Simulation summary

## Cs₂SrCaI₆ (Fm3̄m)
BEEF-vdW results
remark: doubtful
orientationally averaged effective hole mass (harmonic average): 1.288 mₑ

## GaAlSeS (P3m1)
PBEsol+D3(BJ) results
stiffness matrix element C13: 17.45 GPa
stiffness matrix element C33: 42.85 GPa
stiffness matrix element C44: 13.46 GPa
ν_H: 0.260